wurtzite gallium(III) nitride (P63mc), (P_N + As_N) complex, charge +1, spin 1/2, about C1 symmetry, nucleus: N with 4 Ga at 1.92 to 1.97 Å, 3.32 Å from the atom with the most spin by DD-PBE0 on HSE06 geometries -> isotropic ¹⁴N hyperfine coupling a 10.2 MHz, axial ¹⁴N hyperfine coupling b (A∥ = a + 2b) 3.30 MHz, quadrupole coupling eQVzz/h of ¹⁴N 0.31 MHz, net spin on the atom (in its Voronoi cell) 0.065 electrons
wurtzite aluminum nitride (P63mc), (Sc_Al + Mg_Al) complex, charge 0, spin 1/2, about Cs symmetry, nucleus: N with 4 Al at 1.89 Å, 2.9 Å from the atom with the most spin, mean of 2 alike by r2SCAN on HSE06 geometries (remark: in a test radical the isotropic part was over 25% off the all-electron value) -> isotropic ¹⁴N hyperfine coupling a 3.67 MHz, axial ¹⁴N hyperfine coupling b (A∥ = a + 2b) 3.22 MHz
cubic BN, substitutional copper on the boron site, charge +1, spin 3/2, about Td symmetry, nucleus: N with 3 B at 1.54 Å and 1 Cu at 1.80 Å, 1.8 Å from the atom with the most spin, mean of 4 alike by PBEsol on HSE06 geometries -> isotropic ¹⁴N hyperfine coupling a 3.21 MHz, axial ¹⁴N hyperfine coupling b (A∥ = a + 2b) 5.12 MHz, quadrupole coupling eQVzz/h of ¹⁴N 0.62 MHz, net spin on the atom (in its Voronoi cell) 0.313 electrons